formula; symmetry; theory; result
LaYGe; I4/mmm, tetragonal; r²SCAN; "dNN(Y–Ge) 3.09 angstrom; dNN(La–Ge) 3.24 angstrom"
RbYPuBr6; P-31c, trigonal; r²SCAN+U; "dNN(Y–Br) 2.81 angstrom; dNN(Pu–Br) 3.02 angstrom; dNN(Rb–Br) 3.45 angstrom"
LuRhSn; P-62m; r²SCAN; "dNN(Rh–Sn) 2.72 angstrom; dNN(Lu–Rh) 2.94 angstrom"
Sc3RhZn3Ge2; P-62m; r²SCAN; "dNN(Rh–Zn) 2.57 angstrom; dNN(Zn–Ge) 2.57 angstrom; dNN(Sc–Rh) 2.72 angstrom"
KVI4; P-1, triclinic; r²SCAN+U+rVV10; "dNN(V–I) 2.75 angstrom; dNN(K–I) 3.46 angstrom"
Ag3Pd3RhO8; P-1; r²SCAN; "dNN(Pd–O) 2.01 angstrom; dNN(Rh–O) 2.03 angstrom; dNN(Ag–O) 2.06 angstrom"
MgNiP2O7; P21/c, monoclinic; r²SCAN+U; "dNN(P–O) 1.50 angstrom; dNN(Mg–O) 1.96 angstrom; dNN(Ni–O) 2.03 angstrom"
La5SnTe4; I4/m; r²SCAN+rVV10; "dNN(La–Sn) 3.19 angstrom; dNN(La–Te) 3.24 angstrom"
TiNiAu; I4mm, tetragonal; r²SCAN; "dNN(Ti–Ni) 2.56 angstrom; dNN(Ti–Au) 2.68 angstrom"
YPd4Au7; P-1, triclinic; r²SCAN; "dNN(Pd–Au) 2.82 angstrom; closest Au–Au contact distance 2.84 angstrom; dNN(Y–Pd) 2.87 angstrom"
Sr3ZnRu2O9; P-3m1, trigonal; r²SCAN; "dNN(Ru–O) 1.89 angstrom; dNN(Zn–O) 2.04 angstrom; dNN(Sr–O) 2.77 angstrom"
Ta5Nb4Rh; P4/mmm, tetragonal; r²SCAN; "dNN(Ta–Rh) 2.79 angstrom; dNN(Ta–Nb) 2.83 angstrom"
Rh2MnIn; Fm-3m, cubic; r²SCAN; "dNN(Rh–In) 2.71 angstrom; dNN(Rh–Mn) 2.71 angstrom"
Y5In4Ga; P4/mmm; r²SCAN; "dNN(Y–Ga) 3.12 angstrom; dNN(Y–In) 3.24 angstrom"
Na2CeNiF8; P-1, triclinic; r²SCAN+U; "dNN(Ni–F) 1.96 angstrom; dNN(Ce–F) 2.16 angstrom; dNN(Na–F) 2.26 angstrom"
TbYO2Te; P21/m, monoclinic; r²SCAN; "dNN(Y–O) 2.22 angstrom; dNN(Tb–O) 2.25 angstrom; dNN(Tb–Te) 3.17 angstrom"